DFT results

bare Co(0001), surface Co atom (bonded to H and 9 Co, and to C of the adsorbate; level with the adsorbate-free surface's top heavy atom) beside the adsorbed product of the step NMe2* → MeN=CH2* + H* (earlier: NMe2 is adsorbed alone), coverage 1.19 per nm² by PBEsol ΔSCF on r²SCAN+rVV10 geometries (remark: its lab check passed, but had no case like this; the product may have lower forms; about the mean of a spin-split line) => Co 2p3/2 BE shift from the substrate signal -0.09 eV